Computed values

Compound; Space group; Functional; Shear modulus [GPa]; Young's modulus [GPa]
ScCo; Pm3̄m; DFT-r2SCAN; 67; 165
SnPOF₇; Pbca; r2SCAN+rVV10; 8; 19
TlSrAsO₄; P2₁2₁2₁; DFT-r2SCAN; 33; 84
Ta₂Mo₃; I4/mmm; DFT-r2SCAN; 100; 265
PmCu₃; P6₃/mmc; DFT-r2SCAN; 27; 74
Hf₄Co₂Cd₅; P2/m; DFT-r2SCAN; 43; 111
V6FeNi; Pm-3; DFT-r2SCAN; 107; 273
Nb₇B₆C₃; Cmmm; DFT-r2SCAN; 214; 517
chalcopyrite ZnSnSb₂; -; DFT-r2SCAN; 27; 68
NiGeAs; Pmn2₁; DFT-r2SCAN; 74; 185
ZnGa₃; Pm3̄m; DFT-r2SCAN; 8; 24
CaNi2P2; I4/mmm; r2SCAN+rVV10; 84; 208
K₂CoO₂; P2₁/c; DFT-r2SCAN; 15; 40
Na₅P₃O₁₀; C2/c; DFT-r2SCAN; 24; 61
Ba₂TiO₄; P2₁/c; DFT-r2SCAN; 32; 82
CaAg2Se2; P-3m1; r2SCAN+rVV10; 25; 65